Simulation summary

crystal  theory  remark  thermodynamic threshold energy at 0 K [eV]
the gas-phase dissociative ionization e⁻ + Hf(CH2SiMe3)Cl3 → Hf(CH2SiMe3)Cl2 + Cl⁺ + 2 e⁻  ωB97M-V//ωB97X-D3(BJ)  not checked against measurements  18.39
the gas-phase dissociative electron attachment e⁻ + MoCp2H → MoCp2⁻ + H  PBE0-D3(BJ)//ωB97X-D3(BJ)  not checked against measurements  2.09